Computed values

Within r2SCAN+rVV10, 2L-RhTeCl is found to have a work of adhesion of 0.293 J m⁻², a shear stiffness K$_{s}$ of 20.6 GPa/nm and a vertical gap between the layers' outermost atomic centres of 3.055 Å.
AlAs(110) deposited on CdSiAs$_{2}$(110), fit 3 was studied in r2SCAN+rVV10, where its interfacial work of separation equals 0.88 J m⁻², its shortest interfacial contact distance equals 2.41 Å and its interfacial dipole equals 0.11 eV.
TaVO$_{5}$(010) deposited on ThO$_{2}$(111) was studied in r2SCAN+rVV10, where its interfacial work of separation equals 1.23 J m⁻², its shortest interfacial contact distance equals 1.76 Å and its interfacial dipole equals 1.64 eV.
Within r2SCAN+rVV10, NbB(010) with an Al(111) overlayer (remark: this method failed its lab check) is found to have an interfacial work of separation of 3.61 J m⁻², a work of adhesion (capped at twice the metal surface energy) of 2.06 J m⁻² and a contact angle (CA) of 0 deg.